the second intermediate in the aqueous oxidation of the Si-Ge bond of Si(OH)3-Ge(GeH3)3 (a cluster model of SiGe) by peracetic acid (3 further explicit waters, etchant at 1 mol/L, multistep oxidation; at this point: adduct) was studied in B3LYP-D4/C-PCM, where its length of the Si–Ge bond to the leaving group equals 2.412 Å.
the first TS in the Si-Ge bond-breaking reaction of HF2⁻(aq) with the SiGe model cluster SiF3-Ge(SiH3)3 (3 further explicit waters, etchant at 1 mol/L, associative path; at this point: Si-F forms) was studied in B3LYP-D4/C-PCM (remark: the vibrations don't confirm a saddle), where its length of the Si–Ge bond to the leaving group equals 2.369 Å, its unsigned wavenumber of the imaginary mode equals 15 cm-1, its interatomic distance r(Si-F) for the developing bond equals 2.382 Å and its angle between the forming bond and the leaving-group bond equals 79 °.
the second transition state in the aqueous cleavage of the Si-Ge bond of Si(OH)2-Ge on an edge of a ten-atom cage cut from silicon and capped with H, as on a (100) face, with Si elsewhere (a cluster model of SiGe) by water (3 further explicit waters, in pure water, associative path; at this point: Si-Ge breaks and H transfer) was studied in B3LYP-D4/C-PCM, where its length of the Si–Ge bond to the leaving group equals 3.443 Å and its unsigned wavenumber of the imaginary mode equals 330 cm-1.
Within B3LYP-D4/C-PCM, the third saddle point on the path for oxidation of the Si-Ge bond of the SiH(GeH3)(OH)-GeH3 cluster (SiGe model) by H2SO5 in water (3 further explicit waters, etchant at 1 mol/L, its parts already together, multistep oxidation; at this point: Si-O forms, Ge-O forms, Si-Ge breaks, O-O breaks and H transfer) is found to have a length of the Si–Ge bond to the leaving group of 2.493 Å, an unsigned wavenumber of the imaginary mode of 491 cm-1, an interatomic distance r(Si-O) for the developing bond of 2.862 Å and an angle between the forming bond and the leaving-group bond of 107 °.